Simulation summary

| Formula | Space group | System | Method | Result |
|---|---|---|---|---|
| 4H-SiC | P63mc | Mg on Si's site next to P on C's site, 4H polytype, charge -1, on the C site with 4 Si at 1.89 Å and the Si site with 4 C at 1.88 to 1.89 Å, atom: P with 3 Si at 2.12 to 2.13 Å and 1 Mg at 2.32 Å, part of the defect | r²SCAN | ground-state q_Bader(P) -1.98 e |
| trigonal intermetallic Ni2Al3 | P-3m1, trigonal | phosphorus interstitial migration, kick-out geometry at rest (P replaces Al, which is ejected), at the highest saddle point of 3D diffusion, nearest neighbours 4 Ni + 5 Al, Al and Ni host atoms relaxed off their sites | r²SCAN | partial charge on phosphorus from Bader analysis -1.06 e; Bader atomic volume of phosphorus 19.0 Å^3 |